{"formula": "Ge2HfRu4Si2Zr2", "sg": "Immm", "case": "using the HfZr2Ni4Ge2Si2 cell parameters", "xc": "HSE06", "density of states within about 0.4 eV of the Fermi level [states/eV per atom]": 0.377}
{"formula": "MoNb2TaW12", "sg": "Fmmm", "case": "P = 12 GPa", "xc": "BEEF-vdW", "density of states within about 0.4 eV of the Fermi level [states/eV per atom]": 0.424}
{"formula": "C8Si5W3", "sg": "P3m1", "xc": "rSCAN", "density of states within about 0.4 eV of the Fermi level [states/eV per atom]": 0.341}
{"formula": "BCo4La", "sg": "P6/mmm", "case": "FM ordering", "xc": "HSE06", "density of states within about 0.4 eV of the Fermi level [states/eV per atom]": 0.491, "spin polarisation near the Fermi level [%]": -39.54, "largest spin moment on one atom [μB]": 2.087}
{"formula": "Pt4S5Te3", "sg": "Pm", "xc": "MS0", "density of states within about 0.4 eV of the Fermi level [states/eV per atom]": 0.221}
{"formula": "Au4In3Sb2Sn3", "sg": "R3m", "xc": "r2SCAN+SOC", "density of states within about 0.4 eV of the Fermi level [states/eV per atom]": 0.406}
{"formula": "Au2CuTa3Zn6", "sg": "Cmmm", "xc": "r²SCAN", "density of states within about 0.4 eV of the Fermi level [states/eV per atom]": 0.347, "shear modulus (Hill average) [GPa]": 58.20, "Young's modulus (Hill average) [GPa]": 154.8, "Poisson's ratio (Hill average)": 0.330, "longitudinal speed of sound in a polycrystal [km/s]": 4.255, "transverse speed of sound in a polycrystal [km/s]": 2.143}
{"formula": "Cu3GeO4", "sg": "Pc", "xc": "PBEsol", "density of states within about 0.4 eV of the Fermi level [states/eV per atom]": 0.525, "spin polarisation near the Fermi level [%]": -28.14, "largest spin moment on one atom [μB]": 0.308}
{"formula": "ReSnTeS2Se", "sg": "Cm", "case": "+3% biaxial strain in the (010) plane", "xc": "r2SCAN+D3(BJ)+SOC", "density of states within about 0.4 eV of the Fermi level [states/eV per atom]": 0.378}
{"formula": "AuCuPd2Sn4", "sg": "P312", "xc": "r²SCAN", "density of states within about 0.4 eV of the Fermi level [states/eV per atom]": 0.352, "energy relative to the P-3m1 order [meV/atom]": 11.54}
{"formula": "Ag2Au9Cu", "sg": "Cmmm", "case": "P = 4 GPa", "xc": "r2SCAN+SOC", "density of states within about 0.4 eV of the Fermi level [states/eV per atom]": 0.265}
{"formula": "Al4As3B2N3", "sg": "Cm", "xc": "PBEsol", "density of states within about 0.4 eV of the Fermi level [states/eV per atom]": 0.244}
{"formula": "Y2Zn17", "sg": "R-3m", "xc": "BEEF-vdW", "density of states within about 0.4 eV of the Fermi level [states/eV per atom]": 0.264}
{"formula": "Fe2HfPd9", "sg": "P4/mmm", "xc": "r²SCAN", "density of states within about 0.4 eV of the Fermi level [states/eV per atom]": 0.613, "spin polarisation near the Fermi level [%]": -29.14, "largest spin moment on one atom [μB]": 3.553}
{"formula": "Fe8GaP4", "sg": "I4/m", "xc": "PBEsol", "density of states within about 0.4 eV of the Fermi level [states/eV per atom]": 0.993, "spin polarisation near the Fermi level [%]": -11.91, "largest spin moment on one atom [μB]": 1.891}
{"formula": "Fe2Pd7Pt3", "sg": "C2/m", "xc": "LDA", "density of states within about 0.4 eV of the Fermi level [states/eV per atom]": 1.130, "spin polarisation near the Fermi level [%]": -23.48, "largest spin moment on one atom [μB]": 3.135}
{"formula": "Ba6Re2N6O", "sg": "R-3", "case": "+1.6% biaxial strain in the (0001) plane, other dimensions held", "xc": "HSE06", "density of states within about 0.4 eV of the Fermi level [states/eV per atom]": 0.404, "largest spin moment on one atom [μB]": 0.090}
{"formula": "Ag6Hf3TiZr2", "sg": "Cmm2", "xc": "r²SCAN", "density of states within about 0.4 eV of the Fermi level [states/eV per atom]": 0.518}
{"formula": "Al7CoCu6", "sg": "P2/m", "xc": "PBEsol", "density of states within about 0.4 eV of the Fermi level [states/eV per atom]": 0.256}
{"formula": "P6Sc8Zr", "sg": "R-3", "case": "P = 1.5 GPa", "xc": "OFR2", "density of states within about 0.4 eV of the Fermi level [states/eV per atom]": 0.463}
{"formula": "Sc3Au2Cu", "sg": "P-3m1", "xc": "r2SCAN+rVV10", "density of states within about 0.4 eV of the Fermi level [states/eV per atom]": 0.685}
{"formula": "Pb2CdSnTe4", "sg": "Cccm", "case": "-0.8% uniaxial strain along [100]", "xc": "r²SCAN", "density of states within about 0.4 eV of the Fermi level [states/eV per atom]": 0.072, "energy relative to the unstrained cell [meV/atom]": 0.369, "uniaxial stress, positive in tension [GPa]": -0.423}
{"formula": "RhTi6W5", "sg": "Immm", "xc": "LDA", "density of states within about 0.4 eV of the Fermi level [states/eV per atom]": 1.214}
{"formula": "Hg3NiTi8", "sg": "P4/mmm", "case": "using the Ti8NiZn3 cell parameters", "xc": "r2SCAN+rVV10", "density of states within about 0.4 eV of the Fermi level [states/eV per atom]": 0.840}
{"formula": "C4Pb7Si", "sg": "P3m1", "xc": "r2SCAN+rVV10", "density of states within about 0.4 eV of the Fermi level [states/eV per atom]": 0.290}
{"formula": "Sr2AgHgBi2", "sg": "P3m1", "case": "+0.75% biaxial strain in the (0001) plane", "xc": "PBEsol", "density of states within about 0.4 eV of the Fermi level [states/eV per atom]": 0.326, "energy relative to the unstrained cell [meV/atom]": 0.750, "mean in-plane stress, positive in tension [GPa]": 0.324}
{"formula": "AgMgTe4Zn2", "sg": "Ama2", "case": "using the MgAgZn2Se4 cell parameters", "xc": "HSE06", "density of states within about 0.4 eV of the Fermi level [states/eV per atom]": 0.239}
{"formula": "HfCo2Al", "sg": "P4/mmm", "xc": "r²SCAN", "density of states within about 0.4 eV of the Fermi level [states/eV per atom]": 0.339, "spin polarisation near the Fermi level [%]": 57.47, "largest spin moment on one atom [μB]": 0.841}
{"formula": "FeRuSnZr", "sg": "P4/nmm", "xc": "BLYP", "density of states within about 0.4 eV of the Fermi level [states/eV per atom]": 0.356}
{"formula": "BaSi4Sr", "sg": "P6/mmm", "case": "using the BaCaSi4 cell parameters", "xc": "LDA", "density of states within about 0.4 eV of the Fermi level [states/eV per atom]": 0.486}
{"formula": "Fe2Rh5Si", "sg": "Pbam", "xc": "SOGGA", "density of states within about 0.4 eV of the Fermi level [states/eV per atom]": 0.944, "spin polarisation near the Fermi level [%]": -5.67, "largest spin moment on one atom [μB]": 3.090}
{"formula": "CuMn3", "sg": "Pmmn", "xc": "PBEsol", "remark": "doubtful", "density of states within about 0.4 eV of the Fermi level [states/eV per atom]": 1.121, "spin polarisation near the Fermi level [%]": 6.76, "largest spin moment on one atom [μB]": 1.202}